chalcopyrite-type CuPN2, biaxially strained by +2.4% in the (001) plane, cell otherwise fixed | r2SCAN | theoretical band-gap energy: 2.14 eV
WOBr4 in I4, no. 79 | B3PW91 | theoretical band-gap energy: 2.14 eV